DFT results

Calculations on tetragonal Ti2AlCu (P4/mmm) with PBE yield an electronic DOS in a window of about ±0.2 eV centered on the Fermi energy of 0.898 states/eV per atom and a mean Fermi velocity ⟨vF⟩ of 2.690 10⁵ m/s.

Calculations on SrSnMoO6 (P312) with r2SCAN yield a volume per atom of 14.5 Å3/atom.